When Cu at an interstitial site (Cu_i) in alpha-alumina (charge +2, spin 1/2, about Ci symmetry, nucleus: Al with 6 O at 1.81 to 1.99 Å and 1 Cu at 2.25 Å, 2.25 Å from the atom with the most spin, mean of 2 alike) is calculated with r2SCAN on HSE06 geometries, the aluminum-27 nuclear quadrupole coupling eQV_zz/h is -1.87 MHz and the Voronoi spin population of the atom is -0.003 electrons.